First-principles data

We ran PBE0-1/3 on Al<sub>2</sub>GaP<sub>2</sub>As (P3m1) (at 0.5 GPa) and found that its calculated band gap is 3.27 eV.
When Cd3ZnSe4 (P3m1) is calculated with LDA, the energy of formation is -0.55 eV/atom.
When ZrSiC<sub>2</sub> (P3m1) is calculated with PET-OMAD-S (machine-learned potential), the elastic constant C44 is 31.02 GPa, the Poisson's ratio (Hill average) is 0.348, the longitudinal speed of sound in a polycrystal is 7.126 km/s, the transverse speed of sound in a polycrystal is 3.444 km/s and the elastic Debye temperature is 487.4 K.
We ran rVV10 on 2H-tantalum disulphide (P6<sub>3</sub>/mmc) (+1.5% biaxial strain in the (0001) plane) and found that its calculated band gap is 0.00 eV.